DFT results

When the gas-phase dissociation IrCp(CO)(NCMe)⁺ → Ir(CO)(NCMe)⁺ + Cp (NCMe: acetonitrile) is calculated with ωB97M-V//ωB97X-D3(BJ) (remark: not checked against measurements), the E_diss at 0 K is 4.20 eV.